{"formula": "non-polar orthorhombic (Pbcn) Hf0.5Zr0.5O2 with Ce on 6.25% of the cation sites", "case": "clamped to the polar phase's (111) plane at +3% biaxial strain, in its own lowest orientation, one quasi-random Hf15Zr15Ce2O64 cell", "xc": "GGA-PBEsol", "remark": "not checked against measurements", "film energy relative to the polar orthorhombic phase (Pca2_1) film [meV per formula unit]": 44.5}
{"formula": "t-phase ZrO2 (P42/nmc) with 6.25% Y (cation-site basis) and 1.56% compensating O vacancies (O-site basis)", "case": "clamped to the polar phase's (111) plane at +2% biaxial strain, in its own lowest orientation, one quasi-random Zr30Y2O63 cell", "xc": "HSE06 on r2SCAN+rVV10 geometries", "remark": "the same calculation in r2SCAN+rVV10 missed its lab check; the tetragonal cell is distorted, and is tetragonal only on average", "film energy relative to the polar orthorhombic phase (Pca2_1) film [meV per formula unit]": -7.5}
{"formula": "polar orthorhombic (Pca21) ZrO2 with Sr on 3.12% of the cation sites and compensating vacancies on 1.56% of the O sites", "case": "clamped to the polar phase's (111) plane at -2% biaxial strain, in its own lowest orientation, one quasi-random Zr31SrO63 cell", "xc": "LDA", "remark": "not checked against measurements", "film energy relative to the polar orthorhombic phase (Pca2_1) film [meV per formula unit]": 0.0}
{"formula": "ZrO2 in the monoclinic P21/c phase", "case": "clamped to the polar phase's (111) plane at +3% biaxial strain, in its own lowest orientation", "xc": "LDA", "remark": "not checked against measurements", "film energy relative to the polar orthorhombic phase (Pca2_1) film [meV per formula unit]": -50.2}
{"formula": "Al-doped m-HfO2 (P21/c), 6.25 cat% Al, with 1.56% compensating O vacancies", "case": "clamped to the polar phase's (001) plane at 0% biaxial strain, in its own lowest orientation, one quasi-random Hf30Al2O63 cell", "xc": "LDA", "remark": "not checked against measurements", "film energy relative to the polar orthorhombic phase (Pca2_1) film [meV per formula unit]": -37.2}
{"formula": "monoclinic Hf0.5Zr0.5O2, space group P21/c, with Ti substituted on 6.25% of the cation sublattice", "case": "clamped to the polar phase's (001) plane at +1% biaxial strain, in its own lowest orientation, one quasi-random Hf15Zr15Ti2O64 cell", "xc": "HSE06 on r2SCAN+rVV10 geometries", "remark": "not checked against measurements", "film energy relative to the polar orthorhombic phase (Pca2_1) film [meV per formula unit]": -55.4}
{"formula": "HfO2 in the antipolar orthorhombic phase, space group Pbca (No. 61)", "case": "clamped to the polar phase's (011) plane at -1% biaxial strain, in its own lowest orientation", "xc": "LDA", "remark": "not checked against measurements", "film energy relative to the polar orthorhombic phase (Pca2_1) film [meV per formula unit]": -20.6}
{"formula": "Ge:Hf0.5Zr0.5O2 in the antipolar Pbca phase, 6.25 cation% Ge", "case": "clamped to the polar phase's (111) plane at +1% biaxial strain, in its own lowest orientation, one quasi-random Hf15Zr15Ge2O64 cell", "xc": "r²SCAN", "remark": "not checked against measurements", "film energy relative to the polar orthorhombic phase (Pca2_1) film [meV per formula unit]": 36.3}
{"formula": "antipolar orthorhombic (Pbca) ZrO2 with Y on 6.25% of the cation sites and Nb on 6.25% of the cation sites", "case": "clamped to the polar phase's (001) plane at 0% biaxial strain, in its own lowest orientation, one quasi-random Zr28Y2Nb2O64 cell", "xc": "GGA-PBEsol", "remark": "not checked against measurements", "film energy relative to the polar orthorhombic phase (Pca2_1) film [meV per formula unit]": -9.5}
{"formula": "polar orthorhombic (Pca21) HfO2 with Ba on 3.12% of the cation sites and compensating vacancies on 1.56% of the O sites", "case": "clamped to the polar phase's (111) plane at +2% biaxial strain, in its own lowest orientation, one quasi-random Hf31BaO63 cell", "xc": "r²SCAN", "remark": "not checked against measurements", "film energy relative to the polar orthorhombic phase (Pca2_1) film [meV per formula unit]": 0.0}
{"formula": "tetragonal (P42/nmc) Hf0.5Zr0.5O2 with Y on 6.25% of the cation sites and compensating vacancies on 1.56% of the O sites", "case": "clamped to the polar phase's (111) plane at -2% biaxial strain, in its own lowest orientation, one quasi-random Hf15Zr15Y2O63 cell", "xc": "HSE06 on r2SCAN+rVV10 geometries", "remark": "the same calculation in r2SCAN+rVV10 missed its lab check; the tetragonal cell is distorted, and is tetragonal only on average", "film energy relative to the polar orthorhombic phase (Pca2_1) film [meV per formula unit]": -3.7}
{"formula": "monoclinic (P21/c) HfO2 with Ce on 6.25% of the cation sites", "case": "clamped to the polar phase's (001) plane at -2% biaxial strain, in its own lowest orientation, one quasi-random Hf30Ce2O64 cell", "xc": "r²SCAN", "remark": "not checked against measurements", "film energy relative to the polar orthorhombic phase (Pca2_1) film [meV per formula unit]": -34.5}
{"formula": "t-phase Hf0.5Zr0.5O2 (P42/nmc) with 6.25% Sc (cation-site basis) and 1.56% compensating O vacancies (O-site basis)", "case": "clamped to the polar phase's (001) plane at -2% biaxial strain, in its own lowest orientation, one quasi-random Hf15Zr15Sc2O63 cell", "xc": "r²SCAN", "remark": "the same calculation in r2SCAN+rVV10 missed its lab check", "film energy relative to the polar orthorhombic phase (Pca2_1) film [meV per formula unit]": 31.2}
{"formula": "polar orthorhombic (Pca21) ZrO2 with Mg on 3.12% of the cation sites and compensating vacancies on 1.56% of the O sites", "case": "clamped to the polar phase's (111) plane at -3% biaxial strain, in its own lowest orientation, one quasi-random Zr31MgO63 cell", "xc": "GGA-PBEsol", "remark": "not checked against measurements", "film energy relative to the polar orthorhombic phase (Pca2_1) film [meV per formula unit]": -0.1}
{"formula": "Si-doped t-ZrO2 (P42/nmc, 6.25% Si on cation sites)", "case": "clamped to the polar phase's (111) plane at -2% biaxial strain, in its own lowest orientation, one quasi-random Zr30Si2O64 cell", "xc": "HSE06 on r2SCAN+rVV10 geometries", "remark": "the same calculation in r2SCAN+rVV10 missed its lab check; the polar phase is strongly distorted", "film energy relative to the polar orthorhombic phase (Pca2_1) film [meV per formula unit]": -61.7}
{"formula": "polar orthorhombic (Pca21) ZrO2 with Ca on 3.12% of the cation sites and compensating vacancies on 1.56% of the O sites", "case": "clamped to the polar phase's (111) plane at +3% biaxial strain, in its own lowest orientation, one quasi-random Zr31CaO63 cell", "xc": "r2SCAN+rVV10", "remark": "not checked against measurements", "film energy relative to the polar orthorhombic phase (Pca2_1) film [meV per formula unit]": 0.0}
{"formula": "vacancy-compensated Sc-doped ZrO2 in the antipolar Pbca structure, 6.25% Sc on cation sites, 1.56% V_O on O sites", "case": "clamped to the polar phase's (001) plane at -3% biaxial strain, in its own lowest orientation, one quasi-random Zr30Sc2O63 cell", "xc": "LDA", "remark": "not checked against measurements", "film energy relative to the polar orthorhombic phase (Pca2_1) film [meV per formula unit]": -82.8}
{"formula": "Ti-doped t-ZrO2 (P42/nmc, 6.25% Ti on cation sites)", "case": "clamped to the polar phase's (111) plane at +1% biaxial strain, in its own lowest orientation, one quasi-random Zr30Ti2O64 cell", "xc": "HSE06 on r2SCAN+rVV10 geometries", "remark": "the same calculation in r2SCAN+rVV10 missed its lab check", "film energy relative to the polar orthorhombic phase (Pca2_1) film [meV per formula unit]": 16.1}
{"formula": "polar orthorhombic (Pca21) HfO2 with Mg on 3.12% of the cation sites and compensating vacancies on 1.56% of the O sites", "case": "clamped to the polar phase's (001) plane at +3% biaxial strain, in its own lowest orientation, one quasi-random Hf31MgO63 cell", "xc": "r2SCAN+rVV10", "remark": "not checked against measurements", "film energy relative to the polar orthorhombic phase (Pca2_1) film [meV per formula unit]": -26.4}
{"formula": "non-polar orthorhombic (Pbcn) HfO2 with Si on 6.25% of the cation sites", "case": "clamped to the polar phase's (001) plane at -3% biaxial strain, in its own lowest orientation, one quasi-random Hf30Si2O64 cell", "xc": "r²SCAN", "remark": "not checked against measurements", "film energy relative to the polar orthorhombic phase (Pca2_1) film [meV per formula unit]": -70.6}
{"formula": "polar Pca2₁ phase of ZrO2 with 6.25 cat.% Ce", "case": "clamped to the polar phase's (001) plane at -1% biaxial strain, in its own lowest orientation, one quasi-random Zr30Ce2O64 cell", "xc": "r²SCAN", "remark": "not checked against measurements", "film energy relative to the polar orthorhombic phase (Pca2_1) film [meV per formula unit]": 0.0}
{"formula": "tetragonal (P42/nmc) ZrO2 with Al on 6.25% of the cation sites and compensating vacancies on 1.56% of the O sites", "case": "clamped to the polar phase's (001) plane at -3% biaxial strain, in its own lowest orientation, one quasi-random Zr30Al2O63 cell", "xc": "r2SCAN+rVV10", "remark": "this method missed its lab check", "film energy relative to the polar orthorhombic phase (Pca2_1) film [meV per formula unit]": -37.8}
{"formula": "vacancy-compensated Ca-doped HfO2 in the antipolar Pbca structure, 3.12% Ca on cation sites, 1.56% V_O on O sites", "case": "clamped to the polar phase's (001) plane at -3% biaxial strain, in its own lowest orientation, one quasi-random Hf31CaO63 cell", "xc": "GGA-PBEsol", "remark": "not checked against measurements", "film energy relative to the polar orthorhombic phase (Pca2_1) film [meV per formula unit]": -86.3}
{"formula": "antipolar orthorhombic (Pbca) HfO2 with Ti on 6.25% of the cation sites", "case": "clamped to the polar phase's (111) plane at +2% biaxial strain, in its own lowest orientation, one quasi-random Hf30Ti2O64 cell", "xc": "HSE06 on r2SCAN+rVV10 geometries", "remark": "not checked against measurements", "film energy relative to the polar orthorhombic phase (Pca2_1) film [meV per formula unit]": 10.7}
{"formula": "polar orthorhombic (Pca21) Hf0.5Zr0.5O2 with Ca on 3.12% of the cation sites and compensating vacancies on 1.56% of the O sites", "case": "clamped to the polar phase's (001) plane at 0% biaxial strain, in its own lowest orientation, one quasi-random Zr16Hf15CaO63 cell", "xc": "HSE06 on r2SCAN+rVV10 geometries", "remark": "not checked against measurements", "film energy relative to the polar orthorhombic phase (Pca2_1) film [meV per formula unit]": 0.0}
{"formula": "monoclinic (P21/c) Hf0.5Zr0.5O2 with Gd on 6.25% of the cation sites and compensating vacancies on 1.56% of the O sites", "case": "clamped to the polar phase's (001) plane at -1% biaxial strain, in its own lowest orientation, one quasi-random Hf15Zr15Gd2O63 cell", "xc": "r²SCAN", "remark": "not checked against measurements", "film energy relative to the polar orthorhombic phase (Pca2_1) film [meV per formula unit]": -27.9}
{"formula": "t-phase Hf0.5Zr0.5O2 (P42/nmc) with 6.25% Al (cation-site basis) and 1.56% compensating O vacancies (O-site basis)", "case": "clamped to the polar phase's (001) plane at -3% biaxial strain, in its own lowest orientation, one quasi-random Hf15Zr15Al2O63 cell", "xc": "r²SCAN", "remark": "the same calculation in r2SCAN+rVV10 missed its lab check; the tetragonal cell is distorted, and is tetragonal only on average", "film energy relative to the polar orthorhombic phase (Pca2_1) film [meV per formula unit]": -22.7}
{"formula": "antipolar orthorhombic (Pbca) HfO2 with uncompensated vacancies on 1.56% of the O sites", "case": "clamped to the polar phase's (001) plane at +2% biaxial strain, in its own lowest orientation, Hf32O63 cell", "xc": "r2SCAN+rVV10", "remark": "not checked against measurements", "film energy relative to the polar orthorhombic phase (Pca2_1) film [meV per formula unit]": -25.5}
{"formula": "polar orthorhombic (Pca21) ZrO2 with Ba on 3.12% of the cation sites and compensating vacancies on 1.56% of the O sites", "case": "clamped to the polar phase's (001) plane at 0% biaxial strain, in its own lowest orientation, one quasi-random Zr31BaO63 cell", "xc": "r2SCAN+rVV10", "remark": "not checked against measurements", "film energy relative to the polar orthorhombic phase (Pca2_1) film [meV per formula unit]": 0.0}
{"formula": "Hf0.5Zr0.5O2 (T phase, P42/nmc symmetry)", "case": "clamped to the polar phase's (111) plane at -3% biaxial strain, in its own lowest orientation, one quasi-random Hf16Zr16O64 cell", "xc": "HSE06 on r2SCAN+rVV10 geometries", "remark": "the same calculation in r2SCAN+rVV10 missed its lab check; the tetragonal cell is distorted, and is tetragonal only on average", "film energy relative to the polar orthorhombic phase (Pca2_1) film [meV per formula unit]": -49.5}
{"formula": "P21/c ZrO2 with 6.25% of the cations replaced by Y and 6.25% by Ta", "case": "clamped to the polar phase's (001) plane at +2% biaxial strain, in its own lowest orientation, one quasi-random Zr28Y2Ta2O64 cell", "xc": "HSE06 on r2SCAN+rVV10 geometries", "remark": "not checked against measurements", "film energy relative to the polar orthorhombic phase (Pca2_1) film [meV per formula unit]": -92.3}
{"formula": "Ge-doped t-ZrO2 (P42/nmc, 6.25% Ge on cation sites)", "case": "clamped to the polar phase's (111) plane at -1% biaxial strain, in its own lowest orientation, one quasi-random Zr30Ge2O64 cell", "xc": "r²SCAN", "remark": "the same calculation in r2SCAN+rVV10 missed its lab check", "film energy relative to the polar orthorhombic phase (Pca2_1) film [meV per formula unit]": -21.4}